Computed values

1. RbNa3Pa4S12 in Im-3: r²SCAN+rVV10 calculated smallest same-k valence-to-conduction gap with SOC 1.72 eV
2. orthorhombic ZrBaTe3 in Pnma: r²SCAN+rVV10 calculated dE_g^dir/d ln V -2.06 eV, bulk modulus of elasticity 38.2 GPa